First-principles data

We ran hybrid DFT (HSE06) on tetragonal Ti3SnC (100) [P4/mbm] (slab thickness = 5.9 Å) and found that its work function is 2.58 eV.

We ran AM05 on tetragonal Cs2CaCl2I2 [I4/mmm] and found that its electron effective mass is 0.49 electron masses.